r²SCAN+U run on Y2BiFeO7 (Imma) (remark: has imaginary modes) finished: lowest phonon frequency ω_min (imaginary shown as negative) = -66 cm⁻¹, maximum phonon frequency = 691 cm⁻¹
r²SCAN with spin–orbit coupling run on trizirconium tetranitride (Pnma) finished: S_a (undoped, 900 K) = 829 μV/K, Seebeck tensor component S_bb at 900 K without doping = -296 μV/K, undoped thermopower at 900 K with ∇T along c = 221 μV/K
DFT-r2SCAN run on Gd₃B₂O₆F₃ (C2/c) finished: rms displacement of O along the a axis at 298 K = 0.086 Å, rms displacement u_rms of O along [010] at T = 298 K = 0.081 Å, root-mean-square displacement of oxygen along the c axis at 298 K = 0.072 Å, rms displacement of F along the a axis at 298 K = 0.097 Å, rms displacement u_rms of F along [010] at T = 298 K = 0.099 Å, root-mean-square displacement of fluorine along the c axis at 298 K = 0.113 Å
DFT-r2SCAN run on barium monogermanide (Cmcm) finished: 1D u_rms(Ba) at 298 K = 0.110 Å, 1D u_rms(Ge) at 298 K = 0.109 Å
DFT-r2SCAN run on silver(I) tellurite (P2₁/c) finished: maximum phonon frequency = 710 cm⁻¹, mean phonon frequency = 233 cm⁻¹, Debye temperature θ_D from the average phonon frequency = 448 K, largest gap in the vibrational density of states (VDOS) = 219 cm⁻¹, zero-point energy = 43.4 meV/atom, mass-specific isochoric heat capacity at 298 K = 0.329 J/(g K)
r²SCAN+U run on HfMnF₆ (R-3), absolute temperature 300 K finished: force from third-order IFCs as % of that from second-order IFCs at classical thermal displacements = 21, percentage contribution of four-phonon processes to the scattering of heat-carrying phonons = 35, 100 × κ_C/(κ_P + κ_C) = 24
r²SCAN with spin–orbit coupling run on disodium trithiocarbonate (C2/c) finished: Seebeck coefficient α at 900 K without doping = -203 μV/K
r²SCAN+rVV10 run on Pt₃CuO₈ (R-3m), absolute temperature 300 K finished: v_median of heat carriers along the axis of smallest κ = 1.2 km/s, median phonon lifetime (heat-carrying modes, minimum-κ direction) = 61 ps